DFT results

MnCo5Ga4 in P4/mmm, (110) facet by DFT (r2SCAN) => electron work function 4.85 eV
ZnBeTe2 in I-42d, temperature: 600, bands: hse06, carriers: electrons, doping: 19 by AMSET without the carriers' screening of phonons (r2SCAN's bands fitted to HSE06's, with spin-orbit coupling) => n-type carrier mobility at 600 K computed with AMSET 52 cm2/V·s, μe (AMSET, 600 K, second-best axis) 70 cm2/V·s, relative contribution of polar optical phonons to electron scattering in the pure crystal at 600 K 91 %, 1/τ_POP (electrons, pure crystal, 600 K) 71.1 per ps, AMSET-calculated mobility at 600 K for an electron concentration of 10¹⁹ cm⁻³ 37 cm2/V·s, n-type electrical conductivity from AMSET at a carrier density of 10¹⁹ cm⁻³ and T = 600 K 60 S/cm